Crystal & Space group & Functional & Surface-to-bulk band gap ratio (semilocal DFT) [%] \\
\hline
B1 S3 Tl3 & #160 & derived from a search for surface states (r²SCAN+rVV10) & 100 \\
Y2O2Se (yttrium oxyselenide) & #164 & derived from a search for surface states (r²SCAN) & 93 \\
Y2O2Te (yttrium oxytelluride) & #139 & derived from a search for surface states (r²SCAN) & 95 \\
B1 K3 S3 & #14 & derived from a search for surface states (r²SCAN+rVV10) & 98 \\
La3AsS3 & C2 & derived from a search for surface states (r²SCAN+rVV10) & 100 \\